crystal & symmetry & system & functional & remark & result \\
\hline
VTaCSe₂ & #156 & - & r2SCAN+SOC & doubtful: it includes the strain energy of another functional's geometry & E_f -0.82 eV/atom \\
In₂B₃As₂Sb₃ & #44 & - & LDA & - & D(E) averaged from about 0.2 eV below to about 0.2 eV above E_F 0.188 states/eV per atom \\
Rb2ZnF6 & Fm-3m & on the lattice of Rb2HgF6 & HSE & doubtful: a missing or small moment may come from starting with too little spin, or none & computed band gap E_g 0.00 eV \\
L12 ZrPt₃ & - & -1.5% (001) biaxial strain & EAM (force field) & - & softest optical mode frequency at q = 0 (negative if unstable) 63.21 cm^-1 \\
NbRuNiCu & #47 & - & optB88-vdW & - & D(E) averaged from about 0.2 eV below to about 0.2 eV above E_F 0.341 states/eV per atom; average electron speed at the Fermi level 3.445 10⁵ m/s \\
GeSi₁₃ & #160 & - & r²SCAN & - & softest optical mode frequency at q = 0 (negative if unstable) 61.67 cm^-1; directionally averaged lattice thermal conductivity κ_L at 300 K 79.05 W/mK; phonon thermal conductivity perpendicular to the c-axis at 300 K 93.32 W/mK; lattice thermal conductivity in the c direction at 300 K 50.50 W/mK; κ_l,avg (300 K, no isotope scattering) 86.38 W/mK \\
In₄NAs₃ & #38 & lattice fixed to that of In₄NP₃ & HSE & - & D(E) averaged from about 0.2 eV below to about 0.2 eV above E_F 0.073 states/eV per atom \\
HfZrS3Se & Pm & -1% uniaxial strain along [001] & r2SCAN+D3(BJ) & - & E_strained − E_unstrained 0.960 meV atom⁻¹; longitudinal stress in uniaxial tension (+) or compression (−) -1.328 GPa \\